PrFeB4 (praseodymium iron boride) [Pbam] / r²SCAN (remark: 4f levels left out) / calculated energy gap 0.00 eV